Calculated properties

| Compound | Symmetry | Case | Theory | Remark | Result |
|---|---|---|---|---|---|
| Hf<sub>0.5</sub>Zr<sub>0.5</sub>O<sub>2</sub> on SiO<sub>2</sub> (both amorphous) | - | O atom (bonded to 2 Zr at 2.04 to 2.12 Å and 1 Hf at 2.21 Å; 3.5 Å from the defect's centre; 1.3 Å into the amorphous Hf0.5Zr0.5O2 from the interface) at an O vacancy (charge +2; 2.7 Å into the amorphous Hf0.5Zr0.5O2 from the interface) in a stack | PBEsol ΔSCF on HSE06 geometries | atoms' shifts narrowly missed their lab check; one small model of the interface; includes a wider rearrangement of the stack; atoms move off their sites | O 1s CLS vs. mean BE inside defect-free a-Hf<sub>0.5</sub>Zr<sub>0.5</sub>O<sub>2</sub> 0.73 eV; initial-state O 1s CLS vs. the mean line of the defect-free a-Hf<sub>0.5</sub>Zr<sub>0.5</sub>O<sub>2</sub> interior 0.67 eV; final-state term in ΔE<sub>B</sub>(O 1s), taking the interior mean of the defect-free amorphous Hf<sub>0.5</sub>Zr<sub>0.5</sub>O<sub>2</sub> as zero 0.06 eV |
| amorphous In-Ga oxide (In:Ga = 1:1) | - | O atom (neighbours Ga at 1.86 Å (which has 4 O), Ga at 1.95 Å (6 O), In at 2.09 Å (6 O); 2.39 Å from the defect) at interstitial H (charge -1; as H on metal; nearest metals Ga at 1.5 Å, In at 2.0 Å, In at 2.8 Å, Ga at 3.1 Å and In at 3.5 Å) | LAK ΔSCF on r2SCAN geometries | not checked against measurements; a learned potential made the glass; usually not the lowest form at this charge; without the cell's charged background, about 0.2 eV higher per unit of positive charge | O 1s binding energy relative to the average for oxygen in the defect-free film -0.69 eV |
| amorphous oxide with a metal composition of In:Ga:Zn = 3:2:1 | - | O atom (of a hydroxyl; neighbours Ga at 1.93 Å (which has 5 O), In at 2.23 Å (6 O); H at 0.987 Å; 0.99 Å from the defect) at interstitial H (charge +1; as a hydroxyl; nearest metals Ga at 2.4 Å, In at 2.6 Å, Ga at 2.7 Å, Ga at 3.1 Å and Ga at 3.2 Å) | r2SCAN ΔSCF | a learned potential made the glass; includes a lasting rearrangement of the glass; without the cell's charged background, about 0.2 eV higher per unit of positive charge | O 1s binding energy relative to the average for oxygen in the defect-free film 1.31 eV |
| nitrided SiO<sub>2</sub> on the (0001) and (000-1) faces of 4H-SiC | - | O atom (bonded to 2 Si at 1.59 to 1.60 Å with an angle of 139°; 4.8 Å from the defect's centre; 3.5 Å into the amorphous SiO2 from the interface at the C face (000-1) of 4H-SiC) at an O vacancy (charge 0; 4.3 Å into the amorphous SiO2 from the interface at the C face (000-1) of 4H-SiC) in a stack | PBEsol ΔSCF on HSE06 geometries | atoms' shifts narrowly missed their lab check; one small model of the interface | O 1s CLS vs. mean BE inside defect-free a-SiO<sub>2</sub> -0.12 eV; initial-state O 1s CLS vs. the mean line of the defect-free a-SiO<sub>2</sub> interior -0.22 eV; final-state term in ΔE<sub>B</sub>(O 1s), taking the interior mean of the defect-free amorphous SiO<sub>2</sub> as zero 0.10 eV |
| nitrided SiO2 on Si(001) | - | added O atom (bonded to 1 H at 0.96 Å and 1 Si at 1.61 Å with an angle of 123°; 5.0 Å into the amorphous SiO2 from the interface) at a Si dangling bond (backed by three O) with added OH (charge 0; 5.4 Å into the amorphous SiO2 from the interface) in a stack | PBEsol ΔSCF on HSE06 geometries | atoms' shifts narrowly missed their lab check; one small model of the interface | O 1s CLS vs. mean BE inside defect-free a-SiO<sub>2</sub> -0.19 eV; initial-state O 1s CLS vs. the mean line of the defect-free a-SiO<sub>2</sub> interior -0.39 eV; final-state term in ΔE<sub>B</sub>(O 1s), taking the interior mean of the defect-free amorphous SiO<sub>2</sub> as zero 0.20 eV |
| Cu(111) (clean surface) | - | O atom (bonded to S) of intact adsorbed MeSO3H, adsorption density 1.14 nm⁻² | PBEsol ΔSCF on r2SCAN+rVV10 geometries | not checked against measurements | core-level O 1s binding-energy shift (relative to O bonded to S in gaseous MeSO3H, 1.43 Å from its heavy neighbour, after adding the adsorbate-free surface's work function) -1.44 eV |
| amorphous Al2O3 on amorphous SiO2 | - | O atom (bonded to 2 Al at 1.68 to 1.70 Å with an angle of 164°; 3.0 Å from the defect's centre; 4.8 Å into the amorphous Al2O3 from the interface) at an O vacancy with added 2 H (charge 0; 2.2 Å into the amorphous Al2O3 from the interface) in a stack | r2SCAN ΔSCF on HSE06 geometries | atoms' shifts narrowly missed their lab check; one small model of the interface | O 1s CLS vs. mean BE inside defect-free a-Al<sub>2</sub>O<sub>3</sub> -1.23 eV |
| clean hexagonal La<sub>2</sub>O<sub>3</sub>(0001) | - | O atom (bonded to H and C, and to La of the surface; donating an H bond to O) of intact adsorbed MeOH, adsorption density 0.83 nm⁻² | PBEsol ΔSCF on r2SCAN+rVV10 geometries | its lab check passed, but had no case like this; the substrate's O line converged slowly; at best metastable, as a reacted form is lower; a little less sure, as it converged slowly | oxygen 1s core-electron binding energy shift (ΔCEBE) from the same level in the substrate 3.67 eV |
| amorphous oxide with a metal composition of In:Ga:Zn = 2:1:1 | - | O atom (neighbours In at 2.05 Å (which has 5 O), In at 2.09 Å (6 O), In at 2.29 Å (4 O); 2.26 Å from the defect) at an O vacancy with one H 3.4 Å away (charge -1; as H on metal; the missing O was bonded to 3 In and 1 Zn; the metals nearest to the vacant site are Ga at 1.6 Å, In at 1.7 Å, In at 2.4 Å, Zn at 3.0 Å and In at 3.6 Å) | r2SCAN ΔSCF | not checked against measurements; a learned potential made the glass; metals trap two of the electrons, and in HSE06 such forms are almost never as stable as charge +1; without the cell's charged background, about 0.2 eV higher per unit of positive charge | O 1s binding energy relative to the average for oxygen in the defect-free film -1.00 eV |
| HfO<sub>2</sub> on InGaZnO<sub>4</sub> (both amorphous) | - | O atom (bonded to 1 Zn at 2.06 Å and 3 In at 2.12 to 2.18 Å; 5.3 Å from the defect's centre; 4.7 Å into the amorphous InGaZnO4 from the other interface) at an O vacancy (charge +2; 6.3 Å into the amorphous InGaZnO4 from the interface) in a stack | PBEsol ΔSCF on HSE06 geometries | atoms' shifts narrowly missed their lab check; one small model of the interface; includes a wider rearrangement of the stack; atoms move off their sites | O 1s binding energy shift with respect to the same atom without the defect 0.97 eV; O 1s core-level shift in the initial-state approximation, with respect to the same atom in the absence of the defect 1.04 eV; final-state component of the O 1s CLS vs. the same atom in the defect-free cell -0.07 eV |
| hafnon (HfSiO<sub>4</sub>) | - | V<sub>O</sub>–V<sub>O</sub> pair, charge -2, atom: O with 1 Si at 1.58 Å and 1 Hf at 2.01 Å, 4.2 Å from the defect | r2SCAN ΔSCF | such values missed their lab check | ΔE<sub>B</sub>(O 1s) relative to the perfect crystal -1.33 eV; O 1s initial-state CLS vs. defect-free bulk -1.33 eV; final-state term of the O 1s CLS (referenced to the defect-free bulk) 0.00 eV |
| Al<sub>2</sub>O<sub>3</sub>/Al<sub>0.25</sub>Ga<sub>0.75</sub>N(0001) | - | added O atom (bonded to 1 Al at 1.81 Å and 2 Ga at 1.93 to 1.94 Å; 1.2 Å into the Al0.25Ga0.75N from the interface at the N face (000-1) of Al0.25Ga0.75N) at an N dangling bond (backed by two Ga and one Al) with O in place of the N (charge 0; 1.2 Å into the Al0.25Ga0.75N from the interface at the N face (000-1) of Al0.25Ga0.75N) in a stack | r2SCAN ΔSCF on HSE06 geometries | atoms' shifts narrowly missed their lab check; one small model of the interface; the glass has partly ordered; includes this model's interface dipole | O 1s CLS vs. mean BE inside defect-free a-Al<sub>2</sub>O<sub>3</sub> 0.06 eV |
| bixbyite In<sub>2</sub>O<sub>3</sub> | Ia-3 | Ti<sub>In</sub>–Zn<sub>In</sub> pair, charge 0, on the In site with 6 O at 2.18 Å and the In site with 6 O at 2.13 to 2.23 Å, atom: O with 1 Ti at 1.86 Å and 2 In at 2.15 to 2.26 Å, 1.9 Å from the defect | HSE06 ΔSCF on r2SCAN geometries | such values missed their lab check | ΔE<sub>B</sub>(O 1s) relative to the perfect crystal -0.18 eV |
| amorphous HfO<sub>2</sub>/monolayer WSe<sub>2</sub> stack | - | O atom (bonded to 1 H at 0.99 Å and 3 Hf at 2.23 to 2.52 Å; bonded to the added H; 6.7 Å into the amorphous HfO2 from the interface) at interstitial H (charge +1; 6.7 Å into the amorphous HfO2 from the interface) in a stack | HSE06 ΔSCF on HSE06+D3(BJ) geometries | atoms' shifts narrowly missed their lab check; one small model of the interface; includes a wider rearrangement of the stack | O 1s binding energy shift with respect to the same atom without the defect 1.56 eV |
| Ti(0001) (clean surface) | - | O atom (in O2Ru; bonded to Ru, and to 3 Ti of the surface; one of 2 alike) of reacted RuO4 (split into ORu (on Ti) and 3 × O (on Ti)), adsorption density 0.84 nm⁻² | r2SCAN ΔSCF on r2SCAN+rVV10 geometries | not checked against measurements; other products may be lower | ΔBE(O 1s) vs. O bonded to Ru in RuO<sub>4</sub>(g) (adsorbate-free surface work function Φ added) -4.01 eV; O 1s BE shift, initial-state part (adsorbate-free surface WF added, reference: O bonded to Ru in gas-phase RuO<sub>4</sub>) -1.43 eV; electronic relaxation part of the work-function-corrected oxygen 1s XPS shift vs. O attached to Ru in RuO<sub>4</sub> vapour (Φ of the adsorbate-free surface added) -2.58 eV |
| amorphous oxide of In and Zn in the atomic ratio 1:1 | - | O atom (of a hydroxyl; neighbours Zn at 1.90 Å (which has 4 O), Zn at 2.03 Å (4 O), In at 2.35 Å (5 O); H at 1.002 Å; 1.0 Å from the defect) at interstitial H (charge +1; as a hydroxyl; nearest metals Zn at 2.5 Å, Zn at 2.5 Å, In at 2.7 Å, In at 3.0 Å and In at 3.0 Å) | HSE06 ΔSCF on r2SCAN geometries | a learned potential made the glass; without the cell's charged background, about 0.2 eV higher per unit of positive charge | O 1s binding energy relative to the average for oxygen in the defect-free film 1.84 eV |
| monoclinic HfO2 | P21/c | Al on Hf's site next to interstitial Cu, charge -2, atom: O with 1 Al at 1.87 Å, 1 Cu at 2.01 Å and 2 Hf at 2.13 to 2.16 Å, 1.9 Å from the defect | HSE06 ΔSCF on r2SCAN geometries | such values missed their lab check | O 1s BE shift referenced to the same crystallographic site in the pristine host -0.64 eV; O 1s core-level binding energy shift relative to the average over O sites in the perfect crystal -0.90 eV |
| HfO<sub>2</sub> on SiO<sub>2</sub>/Si(001) | - | O atom (bonded to 2 Si at 1.61 to 1.65 Å with an angle of 148°; 2.2 Å from the defect's centre; 1.1 Å into the amorphous SiO2 from the Si/SiO2 interface at the channel's upper face) at an O vacancy (charge 0; 0.1 Å into the amorphous SiO2 from the Si/SiO2 interface at the channel's upper face) in a stack | HSE06 ΔSCF | atoms' shifts narrowly missed their lab check; one small model of the interface | O 1s binding energy shift with respect to the same atom without the defect -0.07 eV |
| Si(110), with one H on each top Si atom | - | O atom (bonded to Ru; one of 2 alike) of intact adsorbed RuO4, coverage 0.80 per nm² | PBEsol ΔSCF on r2SCAN+rVV10 geometries | not checked against measurements; at best metastable, as a reacted form is lower; a bond of the surface opens; less sure, as electrons probably drifted into a level that the hole pulls down | ΔBE(O 1s) vs. O bonded to Ru in RuO<sub>4</sub>(g) -4.23 eV |
| amorphous SiO<sub>2</sub>/monolayer MoS<sub>2</sub> stack | - | O atom (bonded to 2 Si at 1.61 Å with an angle of 137°; 5.3 Å from the defect's centre; 6.5 Å into the amorphous SiO2 from the interface) at an O vacancy (charge 0; 1.8 Å into the amorphous SiO2 from the interface) in a stack | r2SCAN ΔSCF on HSE06+D3(BJ) geometries | atoms' shifts narrowly missed their lab check; one small model of the interface | O 1s binding energy shift with respect to the same atom without the defect -0.09 eV |
| amorphous Al2O3 on amorphous InGaZn4O7 | - | O atom (bonded to 1 Al at 1.80 Å, 1 Ga at 1.90 Å and 2 Zn at 2.01 to 2.19 Å; 2.6 Å from the defect's centre; 0.4 Å into the amorphous Al2O3 from the interface) at an O vacancy with added N (charge +2; spin moment 1 μB; 0.6 Å into the amorphous InGaZn4O7 from the interface) in a stack | r2SCAN ΔSCF on HSE06 geometries | atoms' shifts narrowly missed their lab check; one small model of the interface; the mean of any spin-split line; includes a wider rearrangement of the stack | O 1s binding energy shift with respect to the same atom without the defect 0.15 eV |
| SiO2 on Si3N4 | - | O atom (bonded to 3 Si at 1.76 to 1.83 Å; 4.3 Å from the defect's centre; 1.6 Å into the amorphous SiO2 from the interface) at an O vacancy (charge +2; 0.2 Å into the amorphous SiO2 from the interface) in a stack | HSE06 ΔSCF | atoms' shifts narrowly missed their lab check; one small model of the interface; the defect has rebonded away from its first site | O 1s CLS vs. mean BE inside defect-free a-SiO<sub>2</sub> 2.45 eV |
| amorphous oxide with a metal composition of In:Ga:Zn = 1:1:2 | - | O atom (neighbours Ga at 1.81 Å (which has 4 O), Ga at 1.89 Å (4 O), Zn at 1.95 Å (4 O); 3.24 Å from the defect) at an O vacancy with one H 2.4 Å away (charge -1; as H on metal; the missing O was bonded to 1 In, 1 Ga and 2 Zn; the metals nearest to the vacant site are Zn at 1.5 Å, Zn at 1.6 Å, In at 2.0 Å, Ga at 3.0 Å and Ga at 3.6 Å) | LAK ΔSCF on r2SCAN geometries | not checked against measurements; a learned potential made the glass; it may ionize in a larger cell; metals trap two of the electrons, and in HSE06 such forms are almost never as stable as charge +1; includes a lasting rearrangement of the glass; without the cell's charged background, about 0.2 eV higher per unit of positive charge | O 1s binding energy relative to the average for oxygen in the defect-free film 0.17 eV |
| amorphous oxide of In and Zn in the atomic ratio 5:1 | - | O atom (neighbours Zn at 2.12 Å (which has 5 O), In at 2.13 Å (5 O), In at 2.14 Å (5 O), In at 2.21 Å (5 O); 2.67 Å from the defect) at interstitial H (charge -1; as H on metal; nearest metals In at 1.9 Å, In at 1.9 Å, In at 3.2 Å, In at 3.2 Å and In at 3.5 Å) | r2SCAN ΔSCF | not checked against measurements; a learned potential made the glass; usually not the lowest form at this charge; includes a lasting rearrangement of the glass; without the cell's charged background, about 0.2 eV higher per unit of positive charge | O 1s binding energy relative to the average for oxygen in the defect-free film -0.05 eV |
| ordered Hf<sub>0.5</sub>Zr<sub>0.5</sub>O<sub>2</sub> | Pc | La<sub>Hf</sub>–W<sub>Hf</sub> pair, polar orthorhombic phase, Hf and Zr in alternate (001) planes, charge +1, atom: O with 1 W at 1.81 Å, 1 Zr at 2.34 Å and 1 La at 2.49 Å, 1.8 Å from the defect | PBEsol ΔSCF on r2SCAN geometries | such values missed their lab check | O 1s BE shift referenced to the same crystallographic site in the pristine host 1.11 eV; O 1s core-level binding energy shift relative to the average over O sites in the perfect crystal 0.88 eV |
| a-InGaZnO<sub>4</sub> at a low density of 5.53 g/cm³ | - | O atom (of a hydroxyl; neighbours Ga at 2.01 Å (which has 5 O), Zn at 2.02 Å (5 O), Ga at 2.21 Å (5 O); H at 0.976 Å; 0.98 Å from the defect) at two interstitial H from a split H2 (charge 0; as one H on metal and a hydroxyl; the metals nearest to either H are Zn at 1.6 Å, Ga at 2.4 Å, Zn at 2.5 Å, Ga at 2.6 Å and Zn at 2.7 Å) | r2SCAN ΔSCF | a learned potential made the glass | O 1s binding energy relative to the average for oxygen in the defect-free film 1.40 eV |
| Al<sub>2</sub>O<sub>3</sub> (amorphous, bare surface) | - | O atom (bonded to H and C, and to Al of the surface) of intact adsorbed MeOH, adsorption density 0.90 nm⁻² | PBEsol ΔSCF on r2SCAN+rVV10 geometries | not checked against measurements; one small patch, and a learned potential made the glass; at best metastable, as a reacted form is lower | O 1s core-level shift (CLS) with respect to O bonded to H and C in gas-phase MeOH 1.79 eV |
| amorphous In-Ga-Zn oxide (In:Ga:Zn = 1:4:1) | - | O atom (of a hydroxyl; neighbours Zn at 1.99 Å (which has 4 O), Ga at 2.04 Å (5 O), Zn at 2.17 Å (4 O); H at 0.983 Å; 0.98 Å from the defect) at an O vacancy holding two H (charge +2; as one H on metal and a hydroxyl; the missing O was bonded to 1 In, 1 Ga and 1 Zn; nearest metals Ga at 2.1 Å, Zn at 2.2 Å, In at 2.7 Å, Ga at 2.8 Å and Zn at 3.1 Å) | HSE06 ΔSCF on r2SCAN geometries | a learned potential made the glass; without the cell's charged background, about 0.2 eV higher per unit of positive charge | O 1s binding energy relative to the average for oxygen in the defect-free film 1.78 eV |
| amorphous oxide of In and Zn in the atomic ratio 1:5 | - | O atom (neighbours Zn at 1.92 Å (which has 4 O), Zn at 2.01 Å (4 O), Zn at 2.07 Å (4 O), Zn at 2.12 Å (5 O)), defect-free, melt-quenched sample 6 | r2SCAN ΔSCF | not checked against measurements; a learned potential made the glass | O 1s binding energy relative to the average for oxygen in the defect-free film -0.07 eV |
| amorphous Ga-Zn oxide (Ga:Zn = 1:5) | - | O atom (neighbours Zn at 1.96 Å (which has 4 O), Zn at 1.97 Å (4 O), Zn at 2.02 Å (4 O), Zn at 2.07 Å (4 O)), defect-free, quenched sample 4 | r2SCAN ΔSCF | not checked against measurements; a learned potential made the glass | O 1s binding energy relative to the average for oxygen in the defect-free film -0.06 eV |
| bixbyite Y<sub>2</sub>O<sub>3</sub> | - | Zr<sub>Y</sub>–V<sub>O</sub> pair, charge +1, on the Y site with 6 O at 2.25 to 2.33 Å, atom: O with 1 Zr at 2.08 Å and 3 Y at 2.33 to 2.39 Å, 2.1 Å from the defect | PBEsol ΔSCF on r2SCAN geometries | such values missed their lab check | ΔE<sub>B</sub>(O 1s) relative to the perfect crystal 0.54 eV |
| (000-1)-oriented 4H-SiC with all top-layer C atoms capped 1:1 by H | - | O atom (bonded to C and Si of the surface) of adsorbed atomic O, adsorption density 1.02 nm⁻² | r2SCAN ΔSCF on r2SCAN+rVV10 geometries | not checked against measurements; at best metastable, as a reacted form is lower; a bond of the surface opens | oxygen 1s core-electron binding energy shift (ΔCEBE) from O bonded to 2 H in gaseous H<sub>2</sub>O -5.26 eV; initial-state contribution to the oxygen 1s chemical shift from oxygen with 2 bonded hydrogen neighbours in H<sub>2</sub>O vapour -1.55 eV; final-state effect on the O 1s core-electron binding energy shift from O bonded to 2 H in gaseous H<sub>2</sub>O -3.71 eV |